With PBEsol, we obtain for the band of the O-H stretch of weakly hydrogen-bonded OH bonded to Si (the lower in wavenumber of 2 such; one mode per cell) at the reacting site before the step O-HfCl3* + N2H4 → O-HfCl2(NHNH2)* + HCl (earlier: HfCl4 binds at O-H and loses Cl as HCl) on α-cristobalite SiO2(101) with 4.9 single silanols per nm² (1.6 nm² cell) (remark: such values missed their lab check in r2SCAN+rVV10) a harmonic wavenumber of 3441 cm-1. With PBEsol, we obtain for the band of the symmetric C-H stretch of CH3 bonded to Si (one mode per cell) at the reacting site before the step SiH2CH3* → SiH* + CH4(g) (at two bonded surface atoms (Si-SiH2CH3 and Si-H)) on Si(110) covered with hydrogen except at the reacting site (in-plane cell area of 1.3 nm²) a harmonic wavenumber of 2953 cm-1. Calculations on Al on Hf's site next to interstitial H in monoclinic HfO2 (P21/c) (charge -2, C1 symmetry, local vibrational mode: the 2nd highest of 3) with r2SCAN yield a harmonic wavenumber of 1314 cm-1 and a harmonic wavenumber (D in place of the defect's H) of 954 cm-1. With r2SCAN+rVV10, we obtain for a gain peak (mostly the antisymmetric deformation of CH3 bonded to Si) in the infrared difference spectrum (after less before, reacting groups only, field normal to the surface, 20 cm-1 line width) of the step O-H* + SiMe3(NMe2) → O-SiMe3* + HNMe2 on amorphous Al2O3 with 7.2 OH per nm² (1.1 nm² cell) (remark: such values missed their lab check in r2SCAN+rVV10; one small patch, and a learned potential made the glass; the product may have lower forms) a harmonic wavenumber of 1448 cm-1. With r2SCAN+rVV10, we obtain for a loss peak (mostly the bend of NH bonded to two Si) in the infrared difference spectrum (after less before, reacting groups only, field normal to the surface, 20 cm-1 line width) of the step N-H* + SiH3(NiPr2) → N-SiH3* + HNiPr2 on β-Si₃N₄(0001) covered with NH₂ (6.0 nm⁻²) and NH (6.0 nm⁻²) (in-plane cell area of 1.5 nm²) (remark: such values missed their lab check in r2SCAN+rVV10; the product may have lower forms) a harmonic wavenumber of 1227 cm-1.